Calculated properties

## PbTeS<sub>4</sub> in #10
r²SCAN+D3(BJ) results
⟨d⟩ from the Pb site to its 6 NNs: 2.698 Å